When a thin film exposing the (0001) face of Y$_{4}$Ru$_{2}$Ag intermetallic (approximately 8 Å thick, indexed in the ordered unit cell, with Gd on the outermost Y sites) is calculated with PBEsol, the net magnetic moment is 2.0 μB/atom.
When Mn incorporated on the Ni sublattice (Mn$_{Ni}$) in CoNi$_{2}$Sn$_{4}$ intermetallic in R$\bar{3}$m (1-in-8 replacement) is calculated with SOGGA (remark: doubtful: it includes the strain energy of another functional's geometry), the substitution energy is 1.1 eV.
When a 2D sheet of YClBr$_{2}$ in C2/m (2-layer) is calculated with HISS, the calculated band gap is 5.8 eV.
When the (101) surface plane of Mg$_{4}$Sc$_{5}$Rh intermetallic in P4/mmm (d$_{slab}$ = 9.6 Å) is calculated with PBEsol, the surface energy is 1.3 J/m2.
We ran PBEsol on S substituting for O (next to 3 Ni) in Ni3Zn2O8 in C2/m (6.25% S) and found that its calculated gap between filled and empty levels is 0.000 eV.
We ran r2SCAN on MgCdZn$_{2}$Se$_{3}$S in Cm (remark: doubtful: it includes the strain energy of another functional's geometry) and found that its formation energy is -1.0 eV/atom.
When Cu$_{3}$AgCd$_{2}$Si$_{2}$Te$_{8}$ in C2 is calculated with PET-OMat-S (machine-learned potential), the transverse speed of sound in a polycrystal is 1.775 km/s and the elastic Debye temperature is 191.6 K.
When a neutral Pt interstitial (Pt$_{i}$) in Sr$_{2}$RhPt$_{3}$Si$_{4}$ (strontium rhodium platinum silicide) in P$\bar{4}$m2 (periodic cell with 30 atoms) is calculated with HSE06, the density of states within about 0.4 eV of the Fermi level is 0.358 states/eV per atom.
We ran v2-sregTM on a 2D sheet of Hf$_{2}$TaSe$_{6}$ (hafnium tantalum selenide) in R$\bar{3}$ (1 monolayer) (remark: doubtful) and found that its density of states within about 0.2 eV of the Fermi level is 0.444 states/eV per atom.
When the (100) surface plane of HgTl$_{4}$S$_{2}$ (mercury thallium sulfide) in P$\bar{1}$ (d$_{slab}$ = 11.6 Å) is calculated with HSE06, the ionization energy is 4.6 eV.
We ran r2SCAN on a neutral O-site vacancy (V$_{O}$) (site 1 of 3) in Fe$_{2}$P$_{2}$O$_{7}$ in C2/m (relative to the pure elements, supercell of 33 atoms) (remark: doubtful: the cells may be in different spin or electronic states, so their differences needn't come from the stated change) and found that its formation energy is 3.6 eV.
We ran rVV10 on a 2D sheet of SrThBr$_{6}$ (strontium thorium bromide) in Pmma (2-layer) and found that its hole mass (harmonic mean over directions) is 1.085 m_e.
When Cr incorporated on the vanadium sublattice (Cr$_{V}$) in Zr$_{2}$VFe$_{3}$ intermetallic in P6$_{3}$/mmc (1-in-6 replacement) is calculated with PBEsol, the lattice constant a is 5.004 Å, the lattice constant c is 7.757 Å, the mean distance from the doped site to its 6 nearest neighbours is 2.417 Å and the change in volume per atom is -0.367 %.
We ran optB88-vdW on CuAg$_{3}$Br$_{2}$Cl$_{6}$ in Cm and found that its density of states within about 0.4 eV of the Fermi level is 0.640 states/eV per atom.
When a neutral O vacancy (site 2 of 3) in LaFe3B4O12 in R32 (40-atom cell) is calculated with r2SCAN (remark: not the ground state), the mean outward shift of the defect site's first shell of neighbours is 0.617 Å and the largest shift of a host atom is 0.617 Å.
We ran HSE12 on As incorporated on the P sublattice (As$_{P}$) in Hf$_{2}$PSe in R3m (x_As = 14.3%) and found that its density of states within about 0.4 eV of the Fermi level is 0.430 states/eV per atom.
When the (110) surface plane of Y$_{5}$ScAl$_{4}$ intermetallic in P4/mmm (d$_{slab}$ = 5.0 Å) is calculated with r2SCAN (remark: doubtful), the density of states within about 0.2 eV of the Fermi level is 0.969 states/eV per atom.
When K incorporated on the Ba sublattice (K$_{Ba}$) in BaP$_{3}$ (barium phosphide) in P2$_{1}$/c (1-in-8 replacement) is calculated with PBEsol, the substitution energy is 2.2 eV.
We ran HSE06 on a thin film exposing the (010) face of MgCdZnTe$_{3}$ (magnesium cadmium zinc telluride) (approximately 9 Å thick, indexed in the ordered unit cell, with Se on the outermost Te sites) and found that its ionization energy is 6.1 eV.
When Ta incorporated on the Ti sublattice (Ta$_{Ti}$) in SnB$_{2}$TiO$_{6}$ in R$\bar{3}$ (1-in-4 replacement) is calculated with HSE06 (remark: doubtful: it includes the strain energy of another functional's geometry), the substitution energy is 1.2 eV.
When the (100) surface plane of Ag$_{2}$In$_{3}$Sn$_{2}$ intermetallic in C2/m (d$_{slab}$ = 8.3 Å) is calculated with LDA (remark: doubtful: it includes the strain energy of another functional's geometry), the surface energy is 0.5 J/m2.
When the (110) surface of InGa2Al2N5 in I4mm (4.3 Å film) is calculated with HSE12, the ionization energy is 5.0 eV.
When BaCaSnP$_{2}$ (barium calcium tin phosphide) in Cmc2$_{1}$ is calculated with HSE06, the calculated band gap is 1.2 eV.
When Sn incorporated on the Mo sublattice (Sn$_{Mo}$) in cubic double perovskite Ba$_{2}$YMoO$_{6}$ (1-in-4 replacement) is calculated with PET-OMAD-S (machine-learned potential), the substitution energy is 0.7 eV.
When a neutral sulfur-site vacancy (V$_\text{S}$) (site 1 of 2) in a sheet of HfS$_6$SnTi (simulation box of 36 atoms) is calculated with HSE06, the ionization energy is 6.5 eV.
We ran r2SCAN on the (100) surface of La2Cu2O5 in C2/m (18.3 Å film) and found that its mean distance to the nearest neighbour is 2.019 Å, its distance between the film's outermost nuclei is 16.61 Å and its shortest distance between two atoms is 1.872 Å.
When a 2D sheet of Na$_{2}$PdCl$_{6}$ (sodium palladium chloride) in R$\bar{3}$ (1 monolayer) is calculated with rVV10, the electron affinity is 6.2 eV.
When the (11-20) surface of Ta2W2Mo in R-3m (9.0 Å film) is calculated with LDA (remark: doubtful: it includes the strain energy of another functional's geometry), the surface energy is 3.4 J/m2.
When Mn2IrCo2PdGa2 in P-4m2 is calculated with MS1, the net magnetic moment is 1.2 μB/atom.
We ran r2SCAN on RbBeF$_{3}$ (rubidium beryllium fluoride) in P2$_{1}$2$_{1}$2$_{1}$ and found that its volume is 16 Å³/atom.
When the (001) surface plane of Pb$_{4}$CdS$_{5}$ (lead cadmium sulfide) in Immm (d$_{slab}$ = 10.3 Å) is calculated with r2SCAN, the surface energy is 0.7 J/m2.
When Ni$_{2}$CuAl$_{4}$ intermetallic in R$\bar{3}$m is calculated with PBEsol, the density of states within about 0.2 eV of the Fermi level is 0.348 states/eV per atom.